- HfS2 (R-3m), sheet, 2 layers: rVV10 electron affinity (EA) 5.3 eV
- AlLa$_3$O (Cmcm), (1 0 0) surface plane, 5.7 Å thick: HSE06 hybrid DFT DOS within ~0.2 eV of E$_F$ 0.631 states/eV per atom
- chalcopyrite GaAgSe$_2$: HSE06 hybrid DFT lattice parameter a 6.028 Å, lattice parameter c 11.07 Å [experimental value: a = 5.985, c = 10.9 Å (chalcopyrite, 298 K)]
- GeSi$_6$C$_6$Sn (Cm): r2SCAN meta-GGA DOS within ~0.4 eV of E$_F$ 0.071 states/eV per atom
- Ga$_2$Fe$_{12}$SiGe (I4/mmm): MACE-MPA-0 (machine-learned potential) incompressibility 182 GPa
- Zr4CrZn3 (P4/mmm), (110) surface, 6.9 Å film: HISS (remark: doubtful) net magnetization 0.1 μ_B/atom
- NiCu7Zn4 (P-1), neutral Zn vacancy (site 2 of 2), 24-atom cell, from the pure elements: HSE06 hybrid DFT (remark: doubtful: it includes the strain energy of another functional's geometry) defect formation energy 1.1 eV
- NiCoCa$_4$O$_6$ (C2/m): rigid-ion Morse (force field) (remark: doubtful: it relaxed to a cell whose proportions differ from the given one's by over 8%) aggregate shear-wave velocity V$_S$ 3.481 km/s, elastic-constant Debye temperature T$_D$ 496.1 K
- CoPtGe (P3m1), (11$\bar{2}$0) surface plane, 6.1 Å thick: HSE06 hybrid DFT net magnetization 0.6 μ_B/atom
- SnAuAs (C2), (1 0 0) surface plane, 16.7 Å thick: HSE06 hybrid DFT calculated energy gap 0.0 eV
- Sn$_6$Ni$_4$Ca (I$\bar{4}$2m): r2SCAN meta-GGA DOS within ~0.4 eV of E$_F$ 0.505 states/eV per atom
- SnCdSiO$_5$ (C2/c), neutral missing Cd atom (VCd), relative to the pure elements, supercell of 48 atoms: DFT (PBEsol) defect formation energy 5.6 eV
- Al$_4$AgNi$_3$ (P4/mmm), neutral Al-on-Ag antisite (AlAg), 32-atom simulation cell: r2SCAN meta-GGA DOS within ~0.4 eV of E$_F$ 0.309 states/eV per atom
- Cu$_2$Ti (Cmcm): HISS calculated energy gap 0.0 eV
- Sc$_3$ZnMg$_5$As$_6$ (R3): DFT (PBEsol) DOS within ~0.4 eV of E$_F$ 0.433 states/eV per atom
- Sr6Sn2O (P21/c), neutral Sn vacancy, 36-atom cell: HSE06 hybrid DFT calculated largest energy gap near the Fermi level 0.443 eV, calculated E$_{gap}$ (HOMO-LUMO) 0.000 eV
- ordered LaP$_{0.8}$Sb$_{0.2}$ (C2/m), neutral missing La atom (VLa) (next to 5 P and 1 Sb), relative to the pure elements, supercell of 30 atoms: PET-OMAD-S (machine-learned potential) defect formation energy 4.5 eV
- Sc3C2 (R-3c), Hf substituting for Sc, 1 in 18: HSE06 hybrid DFT (remark: doubtful: the cells may differ in a second way, such as a distortion that only some of them made, so their differences needn't come from the stated change) substitution energy E$_{sub}$ -0.4 eV
- AgInS2 (Pmn21), (100) surface, 8.2 Å film: HSE06 hybrid DFT calculated energy gap 2.2 eV [experimental value: bulk AgInS2 (chalcopyrite, I-42d): band gap 1.87 eV (direct)]
- SnIr$_2$Ba$_2$Si (P4mm), Bi incorporated on the Sn sublattice (BiSn), substituted fraction x = 1/4: r2SCAN meta-GGA (remark: doubtful: it includes the strain energy of another functional's geometry) substitution energy E$_{sub}$ 0.2 eV
- ThCaBr$_6$ (Pmma): r²SCAN+rVV10 atomic volume 29 Å³/atom
- AlCu$_2$AuS$_4$ (I$\bar{4}$2m), neutral S-on-Au antisite (SAu), relative to the pure elements, supercell of 32 atoms: DFT (PBEsol) defect formation energy 1.2 eV
- Al$_3$NiMn$_2$ (P4/mmm), (1 0 1) surface plane, 8.0 Å thick: MACE-MPA-0 (machine-learned potential) surface formation energy 2.0 J/m²
- Ti$_3$Te$_4$ (C2/m), (1 1 0) surface plane, 7.1 Å thick: MVS E$_{vac}$ − E$_{VBM}$ 4.7 eV
- TiZr$_2$GeO$_8$ (Cmm2), neutral Ge-on-Zr antisite (GeZr) (site 1 of 2), relative to the pure elements, supercell of 24 atoms: HSE06 hybrid DFT defect formation energy 6.2 eV
- WTa$_5$As$_6$ (Amm2): rVV10 DOS within ~0.4 eV of E$_F$ 0.502 states/eV per atom
- InCuCoSc (F$\bar{4}$3m), neutral Co-on-Sc antisite (CoSc), 32-atom simulation cell: r2SCAN meta-GGA DOS within ~0.4 eV of E$_F$ 0.413 states/eV per atom, degree of spin polarisation around E$_F$ -8.12 %, net magnetic moment of the simulation cell (spin only) 15.61 Bohr magnetons, largest local spin magnetic moment μ$_{spin}$ 2.082 Bohr magnetons
- PdPS (P2$_1$3), (0 0 1) surface plane, 14.5 Å thick: PET-OMat-S (machine-learned potential) surface formation energy 0.4 J/m²
- niggliite (SnPt), Lu incorporated on the Pt sublattice (LuPt), substituted fraction x = 1/16: r²SCAN+SOC (remark: doubtful: it includes the strain energy of another functional's geometry) substitution energy E$_{sub}$ 1.1 eV
- Zn$_3$CdS$_3$Se (Pma2), neutral missing Zn atom (VZn) (next to 3 S and 1 Se), 32-atom simulation cell: r²SCAN+rVV10 (remark: doubtful: the moment doesn't fit the electron count, so bands are partly filled on this k-mesh) net magnetic moment of the simulation cell (spin only) 0.889 Bohr magnetons, largest local spin magnetic moment μ$_{spin}$ 0.233 Bohr magnetons
- theta-TaN (P$\bar{6}$m2): optB88-vdW DOS within ~0.4 eV of E$_F$ 0.058 states/eV per atom
- GaZn$_3$Au$_4$Sr$_2$ (P$\bar{4}$m2), neutral Zn-on-Au antisite (ZnAu) (site 1 of 3), 30-atom simulation cell: HSE06 hybrid DFT DOS within ~0.4 eV of E$_F$ 0.360 states/eV per atom